crystal; symmetry; system; functional; remark; result
ordered Hf0.25Zr0.75O2; Amm2; -; HSE06@PBE; -; calculated band gap 6.16 eV
TiMo4; R-3m; -; r2SCAN; -; density of states within about 0.2 eV of the Fermi level 0.804 states/eV per atom
MgZnCu; Imma; +3.6% uniaxial strain along [100], other dimensions held; PBE; doubtful; energy relative to the unstrained cell 8.885 meV/atom
CuIrWTi; P4mm; -; PET-OMat-S (machine-learned potential); -; formation energy -0.09 eV/atom
octalithium plumbate; R-3; -; HSE06@PBE; -; calculated band gap 4.03 eV
Cs2Ge2Cl3I3; P-4m2; -; PBEsol; -; hole mass (harmonic mean over directions) 0.051 m_e
CuNiCoMo; I-4m2; shear strain of +2.25% between the [110] and [001] directions; PET-MAD-S 1.6 (machine-learned potential); -; "energy relative to the unstrained cell 2.098 meV/atom; shear stress 2.582 GPa"
YAgF2I2; R3m; -; PBE+D3(BJ); -; volume 26.7 Å³/atom